Relaxed structures from a DFT study of a C vacancy near the interface of Al2O3 on 4H-SiC(0001)

They can include metastable forms and reference structures, such as a clean host or a free molecule. Learned potentials proposed many of the starting structures, and made any amorphous part.

A periodic cell (Al50C74H4O81Si75, charge -4), relaxed in r2SCAN:
284
Lattice="11.0974 0 0 -0.4268 11.0892 0 0.2194 0.2714 24.2736" pbc="T T T"
C 8.175 0.784 0.133
C 0.451 8.226 0.137
C 10.328 3.112 0.233
C 7.299 3.724 0.235
C 4.266 4.436 0.172
C 6.471 6.653 0.193
C 8.667 8.922 0.235
C 5.589 9.61 0.229
C 2.638 10.356 0.243
C 0.03 0.127 0.301
C 5.172 1.495 0.303
C 3.46 7.525 0.291
C 2.213 2.318 0.36
C 1.291 5.257 0.408
C 9.447 5.981 0.408
Si 6.487 0.248 0.807
Si 8.609 2.51 0.798
Si 5.586 3.245 0.841
Si 4.732 6.189 0.772
Si 6.89 8.398 0.798
Si 0.919 9.925 0.83
Si 3.471 0.967 0.884
Si 0.452 1.86 0.896
Si 7.719 5.44 0.89
Si 1.714 7.039 0.865
Si 9.905 7.718 0.926
Si 9 10.679 0.886
Si 2.626 4.042 1.006
Si 3.918 9.213 0.97
Si 10.696 4.766 1.084
C 6.467 0.286 2.736
C 8.597 2.51 2.734
C 4.72 6.216 2.719
C 9.837 7.749 2.738
C 6.901 8.419 2.72
C 0.899 9.932 2.747
C 3.464 1.044 2.784
C 0.484 1.824 2.797
C 5.587 3.255 2.754
C 7.717 5.457 2.775
C 1.735 7 2.771
C 3.91 9.189 2.832
C 9.008 10.661 2.775
C 2.598 4.03 2.856
C 10.694 4.773 2.912
Si 1.751 0.557 3.405
Si 9.866 1.289 3.405
Si 6.887 2.012 3.368
Si 3.889 2.772 3.42
Si 8.983 4.225 3.447
Si 6.004 4.986 3.39
Si 3.007 5.779 3.426
Si 8.17 7.191 3.405
Si 5.193 7.934 3.382
Si 2.188 8.709 3.425
Si 10.301 9.428 3.415
Si 7.316 10.139 3.386
Si 4.339 10.908 3.417
Si 0.88 3.544 3.485
Si -0.018 6.576 3.491
C 1.763 0.571 5.311
C 9.875 1.253 5.31
C 6.873 1.996 5.286
C 3.88 2.78 5.319
C 8.948 4.165 5.329
C 5.991 4.978 5.297
C 2.971 5.777 5.329
C 8.232 7.135 5.271
C 5.217 7.926 5.295
C 2.253 8.738 5.317
C 10.363 9.352 5.28
C 7.334 10.12 5.29
C 4.347 10.911 5.313
C 0.864 3.565 5.365
Si 10.353 7.245 5.771
Si 6.482 0.27 5.912
Si 3.472 1.042 5.923
Si 0.47 1.798 5.938
Si 8.577 2.469 5.931
Si 5.604 3.251 5.913
Si 2.585 4.035 5.939
Si 7.732 5.468 5.908
Si 4.721 6.227 5.93
Si 6.971 8.369 5.905
Si 3.94 9.173 5.923
Si 0.916 9.902 5.914
Si 9.073 10.561 5.901
Si 10.602 4.816 6.023
Si 1.672 7.071 6.021
C 6.476 0.265 7.808
C 3.485 1.025 7.819
C 0.498 1.746 7.836
C 8.592 2.475 7.837
C 5.627 3.244 7.816
C 2.629 3.987 7.838
C 7.764 5.453 7.818
C 4.775 6.201 7.834
C 9.946 7.623 7.801
C 6.922 8.394 7.814
C 3.932 9.153 7.838
C 0.939 9.874 7.826
C 9.046 10.607 7.805
C 10.727 4.669 7.92
C 1.825 6.938 7.922
Si 8.176 0.739 8.434
Si 5.202 1.512 8.422
Si 2.208 2.256 8.447
Si 4.344 4.476 8.444
Si 8.658 8.852 8.398
Si -0.343 11.094 8.434
Si 10.304 2.959 8.471
Si 7.337 3.747 8.456
Si 1.344 5.208 8.481
Si 9.476 5.96 8.467
Si 6.496 6.674 8.456
Si 3.507 7.429 8.489
Si 0.499 8.138 8.47
Si 5.644 9.627 8.457
Si 2.637 10.384 8.45
C 8.145 0.744 10.341
C 5.199 1.525 10.304
C 8.608 8.899 10.317
C 10.752 11.087 10.335
C 2.216 2.257 10.369
C 10.288 2.943 10.367
C 7.342 3.764 10.394
C 4.347 4.464 10.352
C 1.347 5.183 10.399
C 9.474 5.97 10.359
C 6.494 6.671 10.361
C 3.499 7.425 10.402
C 0.51 8.144 10.392
C 5.621 9.631 10.381
C 2.637 10.398 10.369
Si 0.497 1.726 10.925
Si 8.572 2.462 10.91
Si 5.636 3.24 10.932
Si 9.021 10.616 10.912
Si 6.433 0.273 10.983
Si 3.508 1.04 10.956
Si 2.641 3.981 10.956
Si 10.707 4.697 10.97
Si 4.795 6.193 10.971
Si 1.779 6.901 10.984
Si 9.881 7.695 10.987
Si 6.91 8.394 10.999
Si 3.913 9.147 10.978
Si 0.933 9.86 10.972
Si 7.811 5.51 11.058
H 0.548 1.669 12.404
H 4.769 6.136 12.466
O 6.206 0.367 12.624
O 3.64 1.138 12.638
O 8.429 2.387 12.577
O 5.605 3.167 12.614
O 2.782 4 12.644
O 10.595 4.644 12.56
O 6.933 8.259 12.605
O 3.792 9.26 12.633
O 0.92 9.695 12.628
O 9.077 10.707 12.558
O 8.021 5.662 12.706
O 1.85 6.853 12.659
O 9.75 7.882 12.654
Al 4.271 10.835 13.497
Al 3.997 2.883 13.569
Al 8.112 7.415 13.601
Al 6.898 2.314 13.743
Al 9.328 4.132 13.672
Al 2.021 8.491 13.692
Al 10.143 9.421 13.728
Al 9.55 1.047 13.755
Al 2.56 5.436 13.929
O 10.301 2.628 14.159
O 10.472 11.121 14.426
O 7.953 1.01 14.63
O 5.087 1.903 14.649
O 7.712 3.75 14.586
O 2.722 10.15 14.601
O 3.92 4.381 14.746
O 2.904 7.1 14.732
O 8.68 8.885 14.666
O 0.467 8.741 14.787
Al 1.103 11.061 14.848
O 2.019 1.702 14.855
O 1.252 4.583 14.945
Al 0.695 2.834 15.055
O 9.727 5.247 15.067
O 5.185 10.414 15.114
O 7.562 6.817 15.27
Al 7.846 5.122 15.738
Al 6.666 11.179 15.815
Al 0.12 5.536 15.951
Al 3.854 9.62 16.069
Al 4.683 1.413 16.289
Al 8.09 8.389 16.294
Al 4.411 4.407 16.441
Al 2.892 7.202 16.491
O 1.015 6.894 16.63
Al 0.389 8.626 16.628
O 0.612 10.673 16.593
O 11.002 2.449 16.652
O 6.198 4.352 16.717
O 4.561 8.045 16.806
O 2.33 8.899 16.849
O 6.341 1.371 16.887
O 7.377 10.045 16.939
O 3.472 11.115 17.006
O 4.013 2.8 17.19
O 3.249 5.569 17.248
O 9.701 8.461 17.155
O 8.759 5.081 17.316
Al 0.265 0.955 17.497
O 0.252 4.774 17.597
Al 6.833 2.919 17.663
Al 9.942 3.624 17.707
O 7.193 7.52 17.81
O 8.507 2.564 17.912
Al 1.943 10.468 17.861
O 1.856 1.115 18.327
Al 1.801 5.283 18.343
Al 8.499 6.457 18.403
Al 5.4 7.824 18.398
O 10.118 0.268 18.489
O 0.612 9.004 18.581
Al 3.207 2.185 18.661
Al 7.154 10.335 18.738
Al 9.963 8.941 18.99
O 5.568 9.597 18.984
O 2.26 3.669 19.119
O 10.403 2.892 19.296
O 6.185 3.386 19.326
Al 9.168 1.499 19.397
O 9.759 7.177 19.407
O 2.612 10.052 19.413
O 7.378 0.863 19.54
O 4.543 1.168 19.539
O 5.478 6.261 19.489
O 1.623 6.485 19.637
O 3.755 7.917 19.588
Al 1.979 8.353 19.713
O 8.336 9.408 19.652
O 8.161 5.398 19.79
Al 4.227 10.424 19.83
Al 6.517 4.985 20.006
Al 0.81 3.195 20.063
Al 5.939 2.005 20.446
Al 4.402 6.894 20.835
O 1.283 1.803 20.932
Al 9.367 6.238 20.944
O 9.638 1.012 21.128
O 10.455 9.628 21.05
O 0.607 4.478 21.177
Al 0.309 0.313 21.53
O 4.349 2.679 21.511
Al 1.455 6.109 21.467
O 1.748 8.358 21.538
Al 8.557 9.22 21.454
O 3.385 5.613 21.588
O 4.329 10.276 21.602
O 8.21 7.405 21.658
O 5.657 7.819 21.729
O 7.209 2.287 21.798
O 6.454 5.07 21.816
O 10.851 6.836 21.781
Al 2.798 1.604 21.876
O 1.784 11.022 21.941
O 7.182 10.294 21.975
O 9.209 4.666 22.057
Al 8.329 0.861 22.377
Al 0.037 8.489 22.434
Al 6.819 6.767 22.523
Al 7.654 3.895 22.567
Al 3.882 4.151 22.594
Al 5.612 9.483 22.556
Al 2.782 9.711 22.605
Al 10.85 4.319 22.762
O 9.353 9.15 23.1
O 11.06 0.581 23.188
O 2.581 2.84 23.153
O 1.246 5.355 23.241
O 3.714 8.248 23.166
H 5.382 1.755 23.48
H 9.708 6.279 23.596

A periodic cell (Al50C74H4O81Si75, charge -4), relaxed in r2SCAN:
284
Lattice="11.0974 0 0 -0.4268 11.0892 0 0.2194 0.2714 24.2736" pbc="T T T"
C 8.215 0.785 0.149
C 0.496 8.215 0.145
C 10.373 3.105 0.238
C 7.347 3.728 0.249
C 4.318 4.428 0.161
C 6.533 6.653 0.193
C 3.532 7.525 0.234
C 5.641 9.605 0.245
C 2.674 10.344 0.241
C 0.065 0.117 0.299
C 5.213 1.49 0.303
C 2.254 2.308 0.346
C 8.725 8.905 0.29
C 1.348 5.245 0.374
C 9.509 5.979 0.447
Si 6.525 0.247 0.817
Si 8.654 2.513 0.811
Si 5.631 3.242 0.843
Si 4.792 6.182 0.755
Si 1.797 7.028 0.792
Si 6.94 8.392 0.821
Si 0.953 9.916 0.828
Si 3.508 0.959 0.876
Si 0.494 1.846 0.891
Si 7.775 5.444 0.905
Si 9.037 10.678 0.902
Si 2.675 4.026 0.989
Si 9.983 7.701 0.998
Si 3.96 9.205 0.966
Si 10.765 4.757 1.088
C 1.869 6.987 2.65
C 6.497 0.293 2.747
C 4.788 6.205 2.696
C 6.955 8.412 2.748
C 0.921 9.921 2.743
C 3.495 1.032 2.776
C 0.518 1.797 2.789
C 8.642 2.528 2.751
C 5.631 3.254 2.752
C 2.647 4.002 2.829
C 7.779 5.467 2.8
C 3.948 9.181 2.824
C 9.034 10.659 2.791
C 10.784 4.76 2.919
C 9.957 7.702 2.858
Si 1.784 0.537 3.403
Si 9.896 1.297 3.412
Si 6.926 2.023 3.375
Si 3.932 2.757 3.414
Si 6.056 4.984 3.392
Si 3.081 5.747 3.401
Si 8.238 7.194 3.432
Si 5.222 7.922 3.38
Si 2.213 8.686 3.401
Si 10.328 9.442 3.437
Si 7.334 10.148 3.399
Si 4.361 10.899 3.415
Si 0.945 3.497 3.482
Si 9.062 4.252 3.458
Si 0.247 6.522 3.481
C 1.772 0.527 5.309
C 9.87 1.305 5.318
C 6.906 2.025 5.293
C 3.922 2.747 5.313
C 9.072 4.275 5.35
C 6.038 4.993 5.298
C 2.993 5.709 5.27
C 8.242 7.204 5.331
C 5.19 7.915 5.289
C 2.128 8.633 5.269
C 10.282 9.502 5.32
C 7.305 10.148 5.303
C 4.322 10.877 5.309
C 0.944 3.425 5.351
Si 1.142 6.782 5.732
Si 6.451 0.287 5.916
Si 3.472 1.025 5.917
Si 0.493 1.745 5.942
Si 8.611 2.544 5.939
Si 5.623 3.262 5.912
Si 2.629 4.005 5.912
Si 7.766 5.491 5.935
Si 4.685 6.206 5.905
Si 6.903 8.414 5.929
Si 3.837 9.114 5.892
Si 0.918 9.881 5.912
Si 9.003 10.671 5.931
Si 10.858 4.751 6.023
Si 10.002 7.755 6.009
C 6.427 0.279 7.813
C 3.452 1.028 7.816
C 0.468 1.751 7.843
C 8.559 2.506 7.842
C 5.601 3.258 7.817
C 2.6 3.987 7.827
C 7.722 5.48 7.831
C 4.715 6.205 7.814
C 1.663 6.91 7.814
C 6.85 8.423 7.827
C 3.853 9.147 7.808
C 0.889 9.882 7.825
C 8.985 10.65 7.832
C 10.691 4.683 7.92
C 9.818 7.721 7.899
Si 8.121 0.776 8.448
Si 5.16 1.528 8.424
Si 2.178 2.263 8.444
Si 4.303 4.482 8.434
Si 3.376 7.412 8.393
Si 5.559 9.637 8.448
Si 2.585 10.389 8.441
Si 10.71 11.108 8.446
Si 10.268 2.974 8.474
Si 7.3 3.77 8.465
Si 1.303 5.216 8.47
Si 9.428 5.977 8.475
Si 6.427 6.696 8.456
Si 0.451 8.148 8.469
Si 8.545 8.925 8.477
C 5.155 1.541 10.305
C 4.306 4.472 10.345
C 3.416 7.426 10.336
C 10.702 11.098 10.345
C 8.093 0.769 10.355
C 2.178 2.264 10.37
C 10.248 2.955 10.37
C 7.302 3.786 10.399
C 1.306 5.183 10.4
C 9.431 5.99 10.36
C 6.437 6.693 10.362
C 0.455 8.156 10.392
C 8.533 8.935 10.367
C 5.553 9.641 10.374
C 2.585 10.41 10.362
Si 0.459 1.739 10.928
Si 8.53 2.485 10.922
Si 5.596 3.255 10.934
Si 4.724 6.211 10.936
Si 3.843 9.143 10.947
Si 8.97 10.646 10.937
Si 6.378 0.281 10.981
Si 3.467 1.048 10.958
Si 2.602 3.988 10.956
Si 10.668 4.709 10.97
Si 1.725 6.904 10.973
Si 9.829 7.718 10.994
Si 6.838 8.413 11.023
Si 0.885 9.871 10.972
Si 7.759 5.534 11.06
H 0.512 1.681 12.406
H 4.675 6.185 12.433
O 6.162 0.343 12.62
O 3.612 1.133 12.641
O 8.401 2.419 12.589
O 5.576 3.175 12.615
O 2.756 4.001 12.645
O 10.55 4.661 12.56
O 1.819 6.861 12.65
O 6.865 8.276 12.628
O 3.727 9.233 12.611
O 0.881 9.706 12.63
O 9.046 10.737 12.579
O 7.969 5.699 12.703
O 9.709 7.899 12.66
Al 4.238 10.808 13.485
Al 3.97 2.88 13.573
Al 8.069 7.437 13.604
Al 9.311 4.13 13.685
Al 2.01 8.493 13.674
Al 10.128 9.43 13.736
Al 9.533 1.057 13.774
Al 6.87 2.342 13.762
Al 2.547 5.441 13.921
O 10.288 2.635 14.169
O 10.458 11.129 14.44
O 7.93 1.026 14.633
O 7.696 3.77 14.594
O 2.714 10.153 14.596
O 5.086 1.928 14.656
O 3.905 4.386 14.743
O 2.894 7.103 14.722
O 8.659 8.903 14.671
O 2.014 1.708 14.848
O 0.459 8.746 14.786
Al 1.094 11.066 14.846
O 1.239 4.589 14.942
Al 0.689 2.84 15.055
O 9.716 5.25 15.076
O 5.172 10.418 15.111
O 7.552 6.83 15.281
Al 7.839 5.136 15.749
Al 6.658 11.178 15.817
Al 0.112 5.542 15.954
Al 3.85 9.622 16.072
Al 4.683 1.414 16.286
Al 8.091 8.397 16.303
Al 4.407 4.408 16.435
Al 2.891 7.202 16.483
O 1.013 6.897 16.631
Al 0.394 8.631 16.624
O 0.616 10.675 16.595
O 11.006 2.451 16.654
O 6.193 4.356 16.721
O 4.561 8.046 16.808
O 2.33 8.9 16.846
O 6.338 1.372 16.891
O 7.381 10.051 16.943
O 3.467 11.119 17.005
O 4.01 2.802 17.185
O 3.248 5.572 17.243
O 9.709 8.469 17.156
O 8.754 5.082 17.324
Al 0.266 0.955 17.499
O 0.25 4.779 17.601
Al 6.835 2.921 17.662
Al 9.941 3.624 17.708
O 7.206 7.526 17.821
O 8.509 2.561 17.911
Al 1.944 10.466 17.869
O 1.856 1.114 18.335
Al 1.804 5.288 18.341
Al 8.508 6.457 18.414
Al 5.407 7.824 18.401
O 10.118 0.266 18.488
O 0.626 9.014 18.594
Al 3.213 2.184 18.655
Al 7.176 10.328 18.749
Al 9.974 8.934 18.988
O 5.584 9.598 18.98
O 2.268 3.67 19.111
O 10.409 2.886 19.292
O 6.207 3.385 19.331
Al 9.175 1.497 19.402
O 9.786 7.17 19.402
O 2.637 10.05 19.412
O 4.552 1.176 19.535
O 5.496 6.252 19.487
O 7.39 0.857 19.552
O 1.644 6.49 19.641
O 3.779 7.916 19.601
Al 2.003 8.357 19.729
O 8.36 9.405 19.669
O 8.186 5.396 19.802
Al 4.252 10.434 19.826
Al 6.541 4.981 20.012
Al 0.818 3.188 20.05
Al 5.96 2.004 20.451
Al 4.44 6.896 20.843
O 1.299 1.808 20.933
Al 9.41 6.232 20.946
O 9.661 1.015 21.133
O 10.474 9.627 21.084
O 0.61 4.475 21.157
Al 0.333 0.314 21.534
O 4.385 2.683 21.506
Al 1.48 6.087 21.46
Al 8.596 9.215 21.483
O 3.416 5.615 21.592
O 1.783 8.38 21.558
O 4.375 10.298 21.596
O 8.265 7.4 21.663
O 5.725 7.811 21.704
O 7.238 2.287 21.808
O 6.486 5.067 21.823
O 10.894 6.837 21.782
Al 2.829 1.613 21.858
O 1.817 11.037 21.939
O 7.221 10.285 22
O 9.239 4.669 22.071
Al 8.357 0.857 22.389
Al 6.873 6.765 22.521
Al 0.066 8.484 22.459
Al 7.685 3.893 22.576
Al 3.925 4.149 22.59
Al 5.629 9.46 22.569
Al 2.823 9.729 22.59
Al 10.878 4.299 22.759
O 2.616 2.838 23.14
O 3.834 8.296 23.121
O 9.389 9.107 23.15
O 11.071 0.558 23.19
O 1.28 5.322 23.217
H 5.426 1.75 23.481
H 9.78 6.311 23.634

A periodic cell (Al50C74H4O81Si75, charge -3, net moment 1 μB), relaxed in r2SCAN:
284
Lattice="11.0974 0 0 -0.4268 11.0892 0 0.2194 0.2714 24.2736" pbc="T T T"
C 8.17 0.789 0.11
C 10.32 3.075 0.237
C 7.303 3.733 0.222
C 4.266 4.424 0.167
C 6.486 6.647 0.237
C 0.439 8.186 0.204
C 8.687 8.92 0.229
C 5.577 9.61 0.202
C 0.107 0.088 0.262
C 5.165 1.495 0.303
C 2.225 2.297 0.343
C 3.432 7.484 0.274
C 1.285 5.216 0.395
C 9.454 5.965 0.43
C 2.594 10.401 0.4
Si 6.474 0.251 0.807
Si 8.599 2.515 0.801
Si 5.589 3.252 0.834
Si 4.734 6.164 0.775
Si 6.892 8.392 0.794
Si 9.013 10.682 0.814
Si 0.466 1.843 0.889
Si 7.727 5.434 0.916
Si 1.701 6.991 0.889
Si 0.879 9.857 0.928
Si 3.494 1.034 0.99
Si 2.635 4.026 0.989
Si 9.906 7.691 0.977
Si 3.923 9.164 0.951
Si 10.705 4.746 1.099
C 6.464 0.285 2.727
C 8.599 2.515 2.733
C 5.598 3.249 2.748
C 4.732 6.202 2.712
C 6.899 8.428 2.711
C 9.028 10.674 2.721
C 3.472 1.038 2.837
C 0.495 1.794 2.778
C 2.613 4 2.838
C 7.732 5.455 2.793
C 1.741 6.955 2.779
C 9.844 7.726 2.794
C 3.891 9.17 2.811
C 0.896 9.902 2.798
C 10.716 4.75 2.921
Si 1.753 0.535 3.43
Si 9.87 1.297 3.393
Si 6.894 2.017 3.371
Si 3.909 2.77 3.442
Si 6.019 4.977 3.395
Si 3.03 5.742 3.428
Si 8.158 7.196 3.404
Si 5.185 7.92 3.375
Si 2.174 8.652 3.444
Si 10.28 9.428 3.418
Si 7.321 10.15 3.364
Si 4.341 10.883 3.424
Si 0.905 3.511 3.483
Si 9.01 4.232 3.463
Si 0.012 6.539 3.6
C 1.765 0.515 5.317
C 9.877 1.278 5.296
C 6.899 2.009 5.282
C 3.918 2.743 5.326
C 0.934 3.462 5.346
C 9.051 4.242 5.338
C 6.037 4.97 5.297
C 3.056 5.702 5.311
C 8.167 7.188 5.286
C 5.186 7.917 5.282
C 2.169 8.614 5.32
C 10.292 9.419 5.293
C 7.318 10.14 5.27
C 4.33 10.867 5.31
Si 10.009 7.566 5.819
Si 6.468 0.278 5.907
Si 3.475 1.013 5.924
Si 0.488 1.76 5.936
Si 8.614 2.525 5.927
Si 5.628 3.247 5.919
Si 2.628 3.985 5.934
Si 7.765 5.469 5.917
Si 4.745 6.2 5.923
Si 6.902 8.408 5.908
Si 3.877 9.119 5.92
Si 0.907 9.856 5.92
Si 9.025 10.628 5.91
Si 10.855 4.87 5.982
Si 1.577 6.797 5.952
C 6.46 0.27 7.8
C 3.477 1.015 7.814
C 0.492 1.744 7.829
C 8.588 2.493 7.826
C 5.627 3.245 7.815
C 2.63 3.976 7.834
C 7.755 5.464 7.814
C 4.764 6.197 7.824
C 9.892 7.664 7.789
C 6.888 8.41 7.807
C 3.902 9.143 7.824
C 0.918 9.869 7.818
C 9.02 10.631 7.803
C 10.735 4.689 7.89
C 1.783 6.914 7.876
Si 8.157 0.761 8.431
Si 5.19 1.515 8.421
Si 2.202 2.25 8.444
Si 10.3 2.977 8.448
Si 4.339 4.471 8.442
Si 9.469 5.96 8.443
Si 0.488 8.132 8.442
Si 8.61 8.888 8.412
Si 2.619 10.378 8.443
Si 10.738 11.099 8.428
Si 7.331 3.756 8.455
Si 1.34 5.2 8.479
Si 6.478 6.682 8.452
Si 3.471 7.417 8.455
Si 5.61 9.633 8.451
C 8.13 0.756 10.336
C 5.187 1.528 10.299
C 10.282 2.952 10.345
C 4.34 4.464 10.348
C 9.469 5.977 10.332
C 8.587 8.912 10.313
C 10.738 11.089 10.322
C 2.208 2.254 10.363
C 7.333 3.772 10.388
C 1.344 5.177 10.396
C 6.481 6.679 10.351
C 3.477 7.419 10.373
C 0.495 8.138 10.359
C 5.598 9.634 10.37
C 2.621 10.395 10.357
Si 3.496 1.037 10.95
Si 0.485 1.731 10.911
Si 8.567 2.474 10.902
Si 5.628 3.242 10.932
Si 0.916 9.857 10.948
Si 9.007 10.629 10.905
Si 6.417 0.274 10.976
Si 2.634 3.978 10.954
Si 10.702 4.701 10.955
Si 7.803 5.519 11.042
Si 4.778 6.196 10.956
Si 1.767 6.896 10.972
Si 9.87 7.7 10.963
Si 6.89 8.401 10.993
Si 3.89 9.14 10.961
H 0.525 1.675 12.389
O 10.586 4.652 12.544
H 4.748 6.154 12.451
O 9.08 10.721 12.547
O 6.193 0.349 12.614
O 3.632 1.125 12.63
O 8.436 2.406 12.569
O 5.598 3.163 12.613
O 2.775 3.994 12.641
O 1.847 6.858 12.648
O 9.755 7.887 12.625
O 6.925 8.272 12.598
O 3.763 9.242 12.619
O 0.897 9.682 12.602
O 8.02 5.679 12.685
Al 4.263 10.82 13.484
Al 3.976 2.865 13.573
Al 8.127 7.427 13.564
Al 9.56 1.056 13.743
Al 6.9 2.336 13.74
Al 9.338 4.129 13.666
Al 2.024 8.494 13.673
Al 10.176 9.438 13.688
Al 2.562 5.435 13.918
O 10.311 2.635 14.16
O 10.495 11.139 14.4
O 7.955 1.018 14.607
O 5.088 1.898 14.646
O 7.724 3.762 14.582
O 8.71 8.907 14.622
O 2.722 10.158 14.588
O 3.915 4.382 14.741
O 2.901 7.097 14.733
O 2.052 1.725 14.83
O 0.476 8.759 14.772
Al 1.117 11.087 14.839
O 1.256 4.588 14.943
Al 0.711 2.837 15.044
O 9.74 5.244 15.066
O 5.19 10.374 15.09
O 7.601 6.834 15.239
Al 7.875 5.14 15.728
Al 6.653 11.181 15.774
Al 0.13 5.536 15.953
Al 3.85 9.614 16.053
Al 8.137 8.402 16.229
Al 4.688 1.446 16.294
Al 4.41 4.419 16.431
Al 2.849 7.186 16.492
O 11.03 2.429 16.645
O 0.982 6.918 16.621
Al 0.386 8.651 16.606
O 0.622 10.703 16.586
O 6.207 4.393 16.681
O 2.325 8.903 16.829
O 6.36 1.394 16.858
O 4.536 8.006 16.851
O 7.359 10.026 16.891
O 3.493 11.124 16.98
O 9.706 8.496 17.144
O 4.017 2.825 17.202
O 8.805 5.074 17.323
O 3.226 5.557 17.271
Al 0.287 0.96 17.538
Al 6.867 2.959 17.623
O 0.288 4.767 17.605
Al 9.995 3.606 17.695
O 7.268 7.47 17.728
Al 1.965 10.483 17.833
O 8.544 2.561 17.869
O 1.891 1.127 18.342
Al 5.604 7.809 18.265
Al 1.818 5.231 18.404
Al 8.604 6.483 18.378
O 0.594 9.086 18.595
O 9.725 11.292 18.551
Al 3.258 2.192 18.707
Al 7.104 10.324 18.675
O 5.522 9.526 18.913
Al 9.914 9.069 18.98
O 2.261 3.619 19.198
Al 9.113 1.498 19.326
O 10.464 2.79 19.257
O 6.292 3.515 19.255
O 2.728 10.023 19.317
O 9.821 7.238 19.407
O 7.416 0.825 19.462
O 4.648 1.271 19.491
O 5.341 6.478 19.557
O 8.188 9.31 19.582
O 1.665 6.495 19.668
Al 4.306 10.555 19.748
O 8.114 5.551 19.792
Al 1.813 8.454 19.815
Al 6.45 5.13 19.993
Al 0.861 2.957 20.11
Al 5.868 2.252 20.471
O 3.405 8.168 20.588
O 1.138 1.435 20.928
Al 9.424 6.295 20.933
O 10.192 9.698 20.896
Al 4.409 6.936 21.139
O 9.491 1.151 21.184
O 0.617 4.285 21.195
Al 10.978 0.273 21.419
O 4.723 3.175 21.396
Al 1.491 5.873 21.446
Al 8.501 9.208 21.388
O 1.367 9.052 21.507
O 4.527 10.317 21.481
O 3.337 5.579 21.658
O 11.001 6.862 21.75
O 8.318 7.442 21.738
O 7.216 2.374 21.773
O 6.514 5.231 21.813
O 5.765 7.9 21.863
O 9.231 4.719 22.038
O 7.246 10.359 21.965
Al 3.027 9.348 22.055
Al 2.324 1.102 22.299
Al 8.175 0.96 22.375
Al 7.634 3.979 22.536
Al 0.011 8.514 22.54
Al 5.743 9.597 22.521
Al 3.903 4.098 22.577
Al 6.919 6.82 22.592
Al 10.82 4.25 22.769
O 0.597 0.478 23.057
O 2.653 2.708 23.103
O 3.559 8.025 23.107
O 9.408 9.257 23.079
O 1.211 5.262 23.241
O 2.723 10.802 23.166
H 5.296 1.756 23.482
H 9.727 6.267 23.617
